| compound | symmetry | functional | mean distance between the Sb site and its first-shell neighbors [Å] |
|---|---|---|---|
| BaSr3Mg2Sb4 | Cm | r2SCAN meta-GGA | 3.165 |